Simulation summary

Crystal & Symmetry & Case & Theory & Remark & Result \\
\hline
cyclo-C(CHCH2)CHCHCHCH adsorbed on Ir(211) & - & - & rev-vdW-DF2 & - & q_ads (Bader) -0.22 e; work function shift on adsorption at 1 adsorbate per 1.09 nm² -1.02 eV; highest-frequency harmonic mode of the adsorbate 3106 cm⁻¹ \\
SiGe (F-43m) with Sb on 1.56% of the Ge sites (3.7×10²⁰ cm⁻³) & - & ordered alloy, periodic array of neutral dopants, at the undoped r2SCAN lattice, no spin-orbit coupling & HSE06 on r2SCAN geometries & this method missed its lab check & calculated energy gap change of the dopant-free host with an equal number of excess electrons in a homogeneous neutralizing background -0.015 eV; optical effective mass of the undoped host with the same number of electrons added in a jellium background 0.324 m_0; unscreened Drude plasma energy with the dopants replaced by jellium at the same free-electron density 1.25 eV \\
Nb(NtBu)(NEt2)3 adsorbed on hydroxylated α-Al2O3(0001), with 15.3 bridging OH per nm² & - & coverage 0.73 per nm², intact & rev-vdW-DF2//r2SCAN+rVV10 & not checked against measurements & adsorbate binding energy Eb (more negative = stronger binding) -1.01 eV \\
c-elemental silicon & - & Y_Si center, charge -1, Y relaxed off the site, no free-carrier scattering, 1e20 defects/cm³ & PBEsol (partly with r2SCAN force constants) + T-matrix and Boltzmann transport & the same calculation in r2SCAN missed its lab check on dopants that give free carriers; from a small supercell, whose images affect the defect strongly; rough, as it relaxed to another structure than r2SCAN's; that move may be an artifact of one k-point; rough, as its distortion may be an artifact of one k-point & kL (T = 300 K, boundary scattering length 20 nm) 9.22 W/m-K; kL (T = 300 K, boundary scattering length 100 nm) 14.1 W/m-K; kL (T = 300 K, boundary scattering length 1000 nm) 18.5 W/m-K \\
gas-phase reaction [IrCl(PF3)2]2 → 2 IrCl(PF3)2 & - & - & ωB97M(2)//PBE0-D3(BJ) & not checked against measurements & dissociation enthalpy at 298 K 229.8 kJ/mol \\
zinc grain-boundary diffusion along the CSL Σ5 (210)[001] symmetric tilt boundary in face-centred cubic aluminum & - & - & DFT-PBEsol & the same calculation in r2SCAN missed its lab check & relative energy of substitutional Zn, referenced to the most stable Zn state there 0.01 eV; energy of the Zn–vacancy pair on the Al lattice sites above the Zn ground-state configuration there 0.41 eV; energy of the Zn interstitial/interstitialcy relative to the lowest-energy Zn configuration there 0.00 eV \\
scandium trialuminide (Al3Sc) & Pm-3m, cubic & mode I cleavage on (110), L12 structure, cut between atomic planes 1.44 Å apart, with Al and Sc outermost on one side and Al on the other & DFT-r2SCAN & - & unrelaxed E_sep (opening δ = 1.4 Å) 2.152 J/m²; unrelaxed E_sep (opening δ = 1.9 Å) 2.612 J/m²; unrelaxed E_sep (opening δ = 2.6 Å) 2.968 J/m²; unrelaxed E_sep (opening δ = 3.6 Å) 3.179 J/m²; decohesion energy for complete rigid separation 3.271 J/m² \\
bare W(110) & - & reaction [C2H5S]* + Hf(NMe2)4 → NMe2* + [C2H5S]Hf(NMe2)3 (Hf(NMe2)4 = tetrakis(dimethylamido)hafnium) at a full inhibitor layer of ethanethiol (bound by EtSH → C2H5S* + ½ H2; 6.1 per nm²), less one molecule per cell,, 1.48 nm² cell & r2SCAN+rVV10 & not checked against measurements; from a constrained structure, not a true saddle & apparent barrier (transition state vs. separated reactants) 1.32 eV; activation barrier from the adsorbed state 2.02 eV \\
hexagonal La2O3 & P-3m1 & interstitial H, charge 0, spin 1/2, about D3d symmetry, nucleus: O with 4 La at 2.35 to 2.44 Å and 1 H at 2.47 Å, 2.47 Å from the atom with the most spin, mean of 6 alike & DFT-HSE06 & this charge is never the stable one & p-orbital spin population in the atom's PAW sphere 0.049 electrons \\
reaction ZrCl4(g) + SiH4(g) → Zr(SiH3)Cl3(g) + HCl(g) & - & - & ωB97X-D3(BJ) & - & new Zr–Si bond length in the first product 2.69 Å; Mayer bond order of the first product's new zirconium–silicon bond 0.97; net atomic charge of Zr in the first product by Hirshfeld partitioning 0.56 e; H–Cl internuclear separation for the new bond in the second-listed product 1.28 Å; Mayer bond order (MBO) of the newly formed H–Cl bond in the second product 0.99 \\
V_O–NH complex near the a-SiO2/a-InGaZnO4 interface (model 2) & - & 1.7 Å into the amorphous SiO2 from interface 1 & HISS & one site in one model; one charge is only metastable; the passivant doesn't stay bonded at the defect; includes a wider rearrangement of the stack; the same calculation in HSE06 missed its lab check & ε(+4/+3) − E_VBM, a-InGaZnO4 -0.41 eV \\
gaseous GaO2⁺ & - & cation of: gallium dioxide & ωB97M-V//ωB97X-D3(BJ) & a ground state's spin is unsure & lowest-energy spin multiplicity 3 \\